HfFe₅ in F4̄3m by DFT (LDA) => average DOS within approximately ±0.2 eV of the Fermi level 1.301 states/eV per atom, electron spin polarization in an energy window around E_F -33.74 %, maximum local spin moment 2.581 μ_B
Sn3Ge5 in Cm, +1% biaxial strain in the (001) plane by N12 => average DOS within approximately ±0.2 eV of the Fermi level 0.062 states/eV per atom
WCoCuAl in P4mm by WC => average DOS within approximately ±0.2 eV of the Fermi level 0.586 states/eV per atom, mean Fermi velocity ⟨v_F⟩ 3.431 10⁵ m/s
Zr₃Pb in Cmcm by DFT (LDA) => average DOS within approximately ±0.2 eV of the Fermi level 0.782 states/eV per atom
CaCuC₂ in Amm2 by vdW-DF3-opt1 => average DOS within approximately ±0.2 eV of the Fermi level 0.312 states/eV per atom, mean Fermi velocity ⟨v_F⟩ 4.355 10⁵ m/s
TiMoSSe₃ in P3m1 by DFT (r2SCAN) => average DOS within approximately ±0.2 eV of the Fermi level 0.292 states/eV per atom
AgCu₂InS₄ in I4̄2m by DFT-PBEsol => average DOS within approximately ±0.2 eV of the Fermi level 0.651 states/eV per atom, G_Hill 15.50 GPa, polycrystalline Young's modulus (Hill) 43.66 GPa, second-order elastic constant C11 88.00 GPa, second-order elastic constant C12 76.79 GPa, second-order elastic constant C13 73.56 GPa
Mo3Ru4Al in Cmmm by DFT (r2SCAN) => average DOS within approximately ±0.2 eV of the Fermi level 0.591 states/eV per atom